Computed values

We ran r2SCAN-D4/SMD//B3LYP-D4 with no outer waters on the aqueous conversion of [Ni(OH)2(H2O)4] (octahedral, triplet) to [Ni(OH)2(H2O)2] (square planar, triplet) (balanced by liquid water) (remark: not checked against measurements) and found that its standard Gibbs energy difference (products − reactants) at 25 °C is 11.1 kJ mol⁻¹.

We ran r2SCAN ΔSCF on r2SCAN+rVV10 geometries on a surface Hf atom (bonded to 6 O, and to N of the adsorbate; 1.9 Å below the adsorbate-free surface's top heavy atom) beside intact adsorbed NF3 on hydroxylated m-HfO$_2$($\bar{1}$11) with terminal and bridging OH coverages of 2.3 and 2.3 nm⁻² (coverage 0.76 per nm²) (remark: its lab check passed, but had no case like this; its calibration, in a metal, may not carry over; at best metastable, as a reacted form is lower; less sure for a transition metal in a compound) and found that its Hf 4f7/2 core-electron binding energy (CEBE) from the adsorbate-free substrate's vacuum level on a scale anchored to one measured line is 21.52 eV.

When tetragonal (P42/nmc) HfO$_2$:Gd with Gd at a cation-site fraction of 6.25% and compensating V_O at an O-site fraction of 1.56% (clamped to the polar phase's (001) plane at +1% biaxial strain, in its own lowest orientation, one quasi-random Hf30Gd2O63 cell) is calculated with LDA (remark: not checked against measurements; the tetragonal cell is distorted, and is tetragonal only on average), the shortest pseudocubic lattice parameter is 5.046 Å, the length of the middle pseudocubic axis is 5.122 Å and the max(a$_{pc}$, b$_{pc}$, c$_{pc}$) is 5.251 Å.

When a 2-atom Ta cluster on bare TiN(100) (lowest form found, unreacted with the surface) is calculated with RPBE (remark: the same calculation in r2SCAN+rVV10 missed its lab check), the binding energy per atom relative to isolated adatoms (positive = bound) is 1.27 eV, the reaction energy for cluster(N) → cluster(N−1) + isolated adatom, all adsorbed is 2.53 eV, the E$_f$/atom, referenced to the bulk metal is 2.78 eV and the cluster binding energy per atom with respect to atoms in vacuum (> 0 if bound) is 4.69 eV.

When a C atom (bonded to 3 H and Si; one of 3 alike) of intact adsorbed SiMe3(OMe) on adsorbate-free Ru (0001) facet (coverage 0.99 per nm²) is calculated with r2SCAN ΔSCF on r2SCAN+rVV10 geometries (remark: not checked against measurements; the hole is probably overscreened in this small cell; a charge-transfer final state, so the main line may lie higher), the core-level C 1s binding-energy shift (relative to C bonded to 3 H and Si in gaseous SiMe3(OMe), after adding the adsorbate-free surface's work function) is 0.44 eV and the final-state (screening) part of the C 1s shift (relative to C bonded to 3 H and Si in gaseous SiMe3(OMe), after adding the adsorbate-free surface's work function) is -1.25 eV.

We ran LAK on r2SCAN geometries on an O atom (bonded to 2 In and 2 Zn; 3.23 Å from the defect) at an O vacancy (charge 0; the missing O was bonded to 1 In and 2 Ga; nearest metals Ga at 1.6 Å, In at 1.7 Å, Ga at 2.5 Å, Zn at 3.0 Å and Ga at 3.5 Å) in low-density amorphous InGaZnO$_4$ (5.53 g/cm³) (remark: such values missed their lab check; a learned potential made the glass) and found that its C_Q(¹⁷O) is -3.78 MHz.

We ran B2GP-PLYP-D3(BJ)//ωB97X-D3(BJ) on the gas-phase dissociative electron attachment e⁻ + NiF3 → NiF2 + F⁻ (remark: not checked against measurements; an electronic state is unsure) and found that its thermochemical reaction threshold ΔE(0 K) is -1.76 eV.

When the reaction Ge2H6(g) → Ge2H5* + H* (dissociative adsorption) at neighbouring atoms of two dimers in one row (bare Si and bare Si) on otherwise H-saturated Si(001)(2×1) (2.36 nm² cell) is calculated with transition-state theory on HSE06-D3(BJ)//r2SCAN+rVV10 (remark: r2SCAN+rVV10 missed its lab check on barriers; the saddle may be that of another motion), the base-10 logarithm of the rate constant (s⁻¹) at 1000 °C, with the adsorbed state as the initial state is 11.3.

When the point defect Pt$_{Si}$ in beta-Si$_3$N$_4$ (charge -4, Pt relaxed off the site) is calculated with r²SCAN, the off-centre shift of platinum relative to the lattice site is 0.81 Å.

When an NbOI2-type monolayer of NbOI2 (in a form with the cell's two metals shifted opposite ways, on the polar form's lattice) is calculated with r2SCAN+rVV10 (remark: not checked against measurements), the relative energy vs. the polar state is 3.42 meV per 8-atom cell.

When a shorted capacitor of polar (Pca21) Hf0.5Zr0.5O2 (111) between Mo-ended MoN(0001) electrodes (6 cation planes thick, ordered alloy, NiAs-type MoN strained to fit the film, abrupt single-domain model, polarization counted from cubic fluorite, at the interface that the polarization points away from) is calculated with r2SCAN+rVV10 (remark: not checked against measurements; the electrode is strained by up to 5.4%), the number of contacts from film Hf to electrode Mo, normalized by interface area is 15.5 per nm², the length of the shortest contact between hafnium in the film and molybdenum in the electrode is 2.99 Å and the ⟨d⟩ of Hf(film)–Mo(electrode) contacts is 3.39 Å.

When the aqueous conversion of [Mn(C6H5N3)(H2O)5]²⁺ (octahedral, sextet, ligand bound by 1 ring N, protonated at ring N) to [Mn(C6H5N3)(H2O)4]²⁺ (trigonal bipyramidal, sextet, ligand bound by 1 ring N, protonated at ring N) (balanced by liquid water; ligand, in any protonation state: benzotriazole) is calculated with ωB97M-V/SMD//B3LYP-D4 with no outer waters (remark: not checked against measurements), the standard Gibbs energy difference (products − reactants) at 25 °C is 18.5 kJ mol⁻¹.

We ran r²SCAN on the point defect N$_{O}$ in low quartz (SiO$_2$) (charge -1, C1 symmetry, local vibrational mode: the only one, an asymmetric Si-N-Si stretch) (remark: its lab check passed, but had no case like this) and found that its harmonic ¹⁴N → ¹⁵N isotope shift for the defect N atom is -32.0 cm^-1.

We ran B3LYP-D4/C-PCM with no outer waters on aqueous [Sn(SO4)(H2O)3] (distorted seesaw, singlet, ligand bound by 1 sulfuryl O; ligand, in any protonation state: sulfate) and found that its max. harmonic vib. freq. is 3818 cm^-1.

We ran LAK with a full core hole on r2SCAN geometries on an O atom (of a hydroxyl; neighbours In at 2.28 Å (which has 6 O), In at 2.30 Å (6 O), In at 2.31 Å (6 O); H at 0.977 Å; 0.98 Å from the defect) at interstitial H (charge +1; as a hydroxyl; nearest metals In at 2.6 Å, Zn at 2.7 Å, In at 2.7 Å, Ga at 2.7 Å and In at 2.8 Å) in amorphous indium gallium zinc oxide with an atomic ratio of In:Ga:Zn = 3:1:1 (1 eV broadening, energy scale calibrated to ZnO's measured peak) (remark: such values missed their lab check; a learned potential made the glass) and found that its leading-edge position of the O K-edge XAS at σ$_{abs}$ = 0.25 Mb is 533.47 eV, its centre of gravity of the oxygen K-edge X-ray absorption spectrum over 528–548 eV is 539.07 eV, its O K-edge XANES peak energy (peak 1 of 2) is 535.4 eV and its E$_{peak}$ (O K-edge XAS, 2nd of 2 peaks) is 539.0 eV.

We ran CCSD(T)//PBE0-D3(BJ) on the gas-phase reaction [YI3]2 → 2 YI3 (remark: not checked against measurements) and found that its dissociation enthalpy at 298 K is 206.9 kJ mol⁻¹.